Computed values

1. CrGa [Pm-3m, #221], -1.6% strain applied along the [111] axis: PBEsol DOS within ~0.4 eV of E<sub>F</sub> 0.938 states/eV per atom, maximum site-projected spin moment 2.567 μ_B, ΔE vs. the undeformed cell 2.359 meV/atom, uniaxial stress σ (positive in tension) -3.434 GPa
2. In<sub>5</sub>Te<sub>6</sub> [C2/m, #12], -4.5% equibiaxial strain in (010): PBEsol DOS within ~0.4 eV of E<sub>F</sub> 0.283 states/eV per atom, ΔE vs. the undeformed cell 28.59 meV/atom, average in-plane stress (tensile positive) -3.707 GPa
3. Mo3ReSe4Te4 [Pm, monoclinic], under uniaxial strain of +1% in the [010] direction: rev-vdW-DF2 DOS within ~0.4 eV of E<sub>F</sub> 0.294 states/eV per atom, ΔE vs. the undeformed cell 0.974 meV/atom, uniaxial stress σ (positive in tension) 1.104 GPa
4. Zr<sub>4</sub>TiTaN<sub>6</sub> [Amm2, #38], +2% equibiaxial strain in (100): PBEsol DOS within ~0.4 eV of E<sub>F</sub> 0.320 states/eV per atom, ΔE vs. the undeformed cell 15.76 meV/atom, average in-plane stress (tensile positive) 11.27 GPa
5. Hf<sub>4</sub>TaNbSe<sub>6</sub>Te<sub>6</sub> [P1, #1]: r2SCAN+rVV10 DOS within ~0.4 eV of E<sub>F</sub> 0.390 states/eV per atom
6. NbW<sub>3</sub>S<sub>4</sub>Se<sub>4</sub> [Imm2, #44], +2% strain applied along the [001] axis: r2SCAN+D3(BJ) DOS within ~0.4 eV of E<sub>F</sub> 0.283 states/eV per atom, ΔE vs. the undeformed cell 4.829 meV/atom, uniaxial stress σ (positive in tension) 3.807 GPa
7. Zr<sub>8</sub>Ir<sub>5</sub>RhMn<sub>2</sub> [Cm, #8]: HISS DOS within ~0.4 eV of E<sub>F</sub> 0.504 states/eV per atom, spin polarization near E<sub>F</sub> -3.68 %, maximum site-projected spin moment 4.084 μ_B
8. IrAlO<sub>4</sub> [I4<sub>1</sub>md, #109], +1% strain applied along the [110] axis: r²SCAN DOS within ~0.4 eV of E<sub>F</sub> 0.307 states/eV per atom, ΔE vs. the undeformed cell 0.496 meV/atom, uniaxial stress σ (positive in tension) 1.719 GPa